At the r²SCAN on HSE06 geometries level, Ge at the Al position in alpha-aluminum(III) oxide (R-3c) (charge -2, spin 1/2, about C3 symmetry, nucleus: Al with 6 O at 1.87 to 2.06 Å, 2.94 Å from the atom with the most spin) (remark: this charge is never the stable one) shows a quadrupole coupling constant C_Q(²⁷Al) of 3.82 MHz and an integrated spin magnetization in the atom's Voronoi volume of 0.064 electrons.